Computed values

Q: What does LDA give for orthorhombic Cs2K4I5Br [Amm2] (remark: doubtful: it includes the strain energy of another functional's geometry)?
A: The ΔE_mix vs. I4/mmm CsK2Br3 and I4/mmm CsK2I3 is 11.30 meV/atom.

Task: estimate the MS-PBEl result for orthorhombic CsK2I2Br [Cmmm] (remark: doubtful: it includes the strain energy of another functional's geometry).
Answer: ΔE_mix vs. I4/mmm CsK2Br3 and I4/mmm CsK2I3 15.42 meV/atom